RPBE gives AlCo [Pm-3m, no. 221] (hydrostatic tensile loading) (remark: not checked against measurements) an ideal hydrostatic tensile strength (first peak of the true stress) of 28.2 GPa and an engineering mean linear strain at the peak stress of 16 %.